Simulation summary

When a Ga atom (bonded to 4 O at 1.81 to 1.91 Å) (the lower in coupling of 2 such) in low-density amorphous structure of InGaZnO$_4$ at 4.75 grams per cubic centimetre (defect-free, quenched sample 1) is calculated with HSE06 on r2SCAN geometries (remark: such values missed their lab check; a learned potential made the glass), the ⁷¹Ga quadrupole coupling C_Q (eQV_zz/h) is -21.9 MHz.